| Crystal | Space group | Method | Remark | E_form [eV/atom] |
|---|---|---|---|---|
| PrCoSi (praseodymium cobalt silicide) | P4/nmm | DFT-r2SCAN | doubtful | -0.7 |
| Li-Ag-Cu compound Li5AgCu4 | Cmmm | MS-B86bl | - | 0.0 |